DFT results

We ran HSE06 on r2SCAN geometries on an O atom (bonded to 3 In and 1 Zn; 3.99 Å from the defect) at an O vacancy holding one H (charge -1; as H on metal; the missing O was bonded to 2 Ga and 1 Zn; nearest metals Zn at 1.4 Å, Ga at 1.4 Å, Ga at 2.0 Å, Zn at 3.4 Å and Zn at 3.7 Å) in amorphous phase of InGaZnO$_4$ (3 K/ps quench) (remark: such values missed their lab check; a learned potential made the glass; it may ionize in a larger cell; metals trap two of the electrons, and in HSE06 such forms are almost never as stable as charge +1) and found that its quadrupole coupling C_Q of ¹⁷O is 1.94 MHz. We ran LAK on r2SCAN geometries on an O atom (bonded to 4 In; 3.42 Å from the defect) at interstitial H (charge -1; as H on metal; nearest metals In at 1.8 Å, In at 2.0 Å, Ga at 3.2 Å, In at 3.3 Å and Zn at 3.5 Å) in a-In–Ga–Zn–O with cation ratio In:Ga:Zn = 10:1:1 (remark: such values missed their lab check; a learned potential made the glass; usually not the lowest form at this charge) and found that its quadrupole coupling C_Q of ¹⁷O is 2.61 MHz. When an O atom (bonded to 2 In and 2 Zn at 1.96 to 2.23 Å) in a-In–Ga–Zn–O with cation ratio In:Ga:Zn = 2:2:1 (sample 5, generated by quenching, no defect introduced) is calculated with r2SCAN (remark: such values missed their lab check; a learned potential made the glass), the quadrupole coupling C_Q of ¹⁷O is -1.98 MHz and the field-gradient asymmetry η is 0.69. We ran r2SCAN with semicore states on an O atom (bonded to 1 Ga and 3 Zn at 1.87 to 2.15 Å) in amorphous In-Ga-Zn oxide (In:Ga:Zn = 1:3:2) (defect-free, quenched sample 1) (remark: such values missed their lab check; a learned potential made the glass) and found that its quadrupole coupling C_Q of ¹⁷O is -3.04 MHz. When an O atom (bonded to 2 In and 2 Zn; to 3 In and 2 Zn without the defect; 2.83 Å from the defect) at an O vacancy holding one H (charge +1; as H on metal; the missing O was bonded to 1 In and 3 Zn; nearest metals Zn at 2.0 Å, Zn at 2.0 Å, In at 2.4 Å, Zn at 2.4 Å and Zn at 3.2 Å) in a-In-Zn-O (cation ratio In:Zn = 1:3) is calculated with LAK on r2SCAN geometries (remark: such values missed their lab check; a learned potential made the glass), the quadrupole coupling C_Q of ¹⁷O is 1.47 MHz. We ran LAK on r2SCAN geometries on an O atom (bonded to 3 In; 3.94 Å from the defect) at interstitial H (charge -1; as H on metal; nearest metals In at 1.9 Å, In at 2.0 Å, In at 2.9 Å, In at 3.1 Å and In at 3.1 Å) in In$_2$O$_3$ in the amorphous phase (remark: such values missed their lab check; a learned potential made the glass; usually not the lowest form at this charge) and found that its quadrupole coupling C_Q of ¹⁷O is 4.83 MHz. When an O atom (bonded to 3 In and 1 Ga; 3.40 Å from the defect) at interstitial H (charge +1; as a hydroxyl; nearest metals Ga at 2.3 Å, In at 2.5 Å, Ga at 2.7 Å, Ga at 2.8 Å and In at 3.1 Å) in a-In-Ga-O (cation ratio In:Ga = 1:2) is calculated with r2SCAN (remark: such values missed their lab check; a learned potential made the glass), the quadrupole coupling C_Q of ¹⁷O is 1.37 MHz and the field-gradient asymmetry η is 0.21. When an O atom (bonded to 1 Ga and 3 Zn; 2.54 Å from the defect) at interstitial H (charge +1; as a hydroxyl; nearest metals Ga at 2.4 Å, Zn at 2.4 Å, Zn at 2.6 Å, Ga at 3.2 Å and Zn at 3.4 Å) in a-In–Ga–Zn–O with cation ratio In:Ga:Zn = 1:3:6 is calculated with LAK on r2SCAN geometries (remark: such values missed their lab check; a learned potential made the glass; the sign means little, as η is near 1), the quadrupole coupling C_Q of ¹⁷O is 3.31 MHz. We ran HSE06 on r2SCAN geometries on an O atom (bonded to 4 In; 3.01 Å from the defect) at interstitial H (charge +1; as a hydroxyl; nearest metals In at 2.7 Å, In at 2.8 Å, In at 2.9 Å, In at 3.0 Å and In at 3.1 Å) in amorphous In-Ga-Zn oxide (In:Ga:Zn = 4:1:1) (remark: such values missed their lab check; a learned potential made the glass; includes a lasting rearrangement of the glass) and found that its quadrupole coupling C_Q of ¹⁷O is 2.05 MHz. We ran r2SCAN on an O atom (bonded to 3 In; 3.85 Å from the defect) at interstitial H (charge -1; as H on metal; nearest metals Zn at 1.7 Å, In at 1.8 Å, Zn at 3.0 Å, In at 3.2 Å and In at 3.3 Å) in a-In-Zn-O (cation ratio In:Zn = 2:1) (remark: such values missed their lab check; a learned potential made the glass; usually not the lowest form at this charge) and found that its quadrupole coupling C_Q of ¹⁷O is 2.60 MHz and its field-gradient asymmetry η is 0.66. We ran r2SCAN on an O atom (bonded to 4 In at 2.18 to 2.31 Å) (the lower in coupling of 2 such) in a-In-Ga-O (cation ratio In:Ga = 3:1) (sample 2, generated by quenching, no defect introduced) (remark: such values missed their lab check; a learned potential made the glass) and found that its quadrupole coupling C_Q of ¹⁷O is -2.63 MHz and its field-gradient asymmetry η is 0.59. We ran LAK on r2SCAN geometries on an O atom (bonded to 2 In, 1 Ga and 1 Zn; 3.70 Å from the defect) at an O vacancy (charge +2; the missing O was bonded to 2 In and 2 Ga; nearest metals Ga at 2.3 Å, In at 2.3 Å, Ga at 2.6 Å, In at 2.6 Å and In at 3.4 Å) in a-In–Ga–Zn–O with cation ratio In:Ga:Zn = 4:2:3 (remark: such values missed their lab check; a learned potential made the glass; the sign means little, as η is near 1) and found that its quadrupole coupling C_Q of ¹⁷O is -2.28 MHz. We ran HSE06 on r2SCAN geometries on an O atom (bonded to 2 Ga and 1 Zn; to 3 Ga without the defect; 3.20 Å from the defect) at an O vacancy holding one H (charge -1; as H on metal; the missing O was bonded to 1 In, 2 Ga and 1 Zn; nearest metals Zn at 1.5 Å, Ga at 1.8 Å, Ga at 2.1 Å, Zn at 2.6 Å and In at 3.6 Å) in a-In–Ga–Zn–O with cation ratio In:Ga:Zn = 2:3:1 (remark: such values missed their lab check; a learned potential made the glass; metals trap two of the electrons, and in HSE06 such forms are almost never as stable as charge +1; the sign means little, as η is near 1) and found that its quadrupole coupling C_Q of ¹⁷O is 4.69 MHz. When an O atom (bonded to 1 Ga and 2 Zn; 3.11 Å from the defect) at interstitial H (charge -1; as a hydroxyl; nearest metals Zn at 2.2 Å, Zn at 2.4 Å, Zn at 2.4 Å, Ga at 2.6 Å and In at 2.9 Å) in a-In–Ga–Zn–O with cation ratio In:Ga:Zn = 1:1:4 is calculated with LAK on r2SCAN geometries (remark: such values missed their lab check; a learned potential made the glass; it may ionize in a larger cell; metals trap two of the electrons, and in HSE06 such forms are almost never as stable as charge +1), the quadrupole coupling C_Q of ¹⁷O is 3.62 MHz. We ran r2SCAN on an O atom (bonded to 3 Ga; to 1 In and 2 Ga without the defect; 2.85 Å from the defect) at interstitial H (charge -1; as a hydroxyl; nearest metals Zn at 2.3 Å, Ga at 2.4 Å, Zn at 2.9 Å, In at 2.9 Å and Ga at 3.0 Å) in amorphous In-Ga-Zn oxide (In:Ga:Zn = 1:2:1) (remark: such values missed their lab check; a learned potential made the glass; metals trap two of the electrons, and in HSE06 such forms are almost never as stable as charge +1; includes a lasting rearrangement of the glass) and found that its quadrupole coupling C_Q of ¹⁷O is 5.46 MHz and its field-gradient asymmetry η is 0.30. When an O atom (bonded to 1 In, 1 Ga and 1 Zn; 3.66 Å from the defect) at interstitial H (charge +1; as a hydroxyl; nearest metals Ga at 2.4 Å, Zn at 2.5 Å, Ga at 3.2 Å, In at 3.3 Å and In at 3.6 Å) in a-In–Ga–Zn–O with cation ratio In:Ga:Zn = 1:1:2 is calculated with LAK on r2SCAN geometries (remark: such values missed their lab check; a learned potential made the glass), the quadrupole coupling C_Q of ¹⁷O is 3.86 MHz.